Simulation summary

crystal  symmetry  system  functional  remark  result
B3 MgS  -  carriers: holes, per-atom: 0.1  r²SCAN  the doped crystal may be unstable  SC transition temperature (r2SCAN, hole-doped, 0.1 h⁺/atom) 1.9 K; anisotropic Tc at a doping of 0.1 holes per atom (r2SCAN) 2.0 K; r2SCAN λep at a hole doping of 0.1 h⁺/atom 0.66; ω_log (r2SCAN, 0.1 holes/atom) 6.8 meV
Al₂B₂Mn₃  Cmmm  -  revTPSS  -  maximum on-site magnetic moment 1.77 μB; saturation magnetisation μ_0M_s 0.17 T; spin polarization ratio at the Fermi energy (absolute value) 37 %; magnetic energy difference ΔE = E_other − EFM (lowest-energy other order) 21 meV per magnetic atom